DFT results

Ti$_2$SnSiO$_8$ (I-4m2, No. 119) by SevenNet-0 (machine-learned potential) → volume 11.1 Å³/atom
NaBi intermetallic, slab cut parallel to the (110) plane, ~12 Å thick ({100} of the parent cubic lattice), outermost Na replaced by Cd by DFT (PBEsol) (remark: doubtful) → near-Fermi-level density of states (DOS, window half-width ≈ 0.2 eV) 0.359 states/eV per atom
ordered Sn$_{0.3125}$Ge$_{0.0625}$Si$_{0.625}$ (P2, No. 3) by DFT (PBEsol) → calculated E$_{LUMO}$ − E$_{HOMO}$ 0.000 eV
ordered NbAs$_{0.5}$P$_{0.5}$ (100) surface (Imm2, No. 44), thickness t = 10.1 Å by r2SCAN meta-GGA → near-Fermi-level density of states (DOS, window half-width ≈ 0.2 eV) 0.525 states/eV per atom
SnSi$_2$Ge$_3$ (Cm, No. 8), P replacing Ge ($\mathrm{P_{Ge}}$) (site 6 of 6), x_P = 8.33% by r2SCAN meta-GGA → calculated E$_{LUMO}$ − E$_{HOMO}$ 0.000 eV
MgZn$_4$SSe$_4$ (R3m, No. 160), Bi replacing Zn ($\mathrm{Bi_{Zn}}$) (site 2 of 4), sublattice concentration 1/12 by DFT (PBE) → total spin magnetic moment of the cell 1 μB, maximum spin magnetic moment on a single atom 0.412 μB
B$_4$N$_3$P (R-3m, No. 166) by HSE06@PBE → calculated bandgap energy 3.65 eV
TaSiC$_2$ (10-10) surface (P6$_3$mc, No. 186), thickness t = 5.5 Å by DFT (PBEsol) → surface energy 1.90 J m-2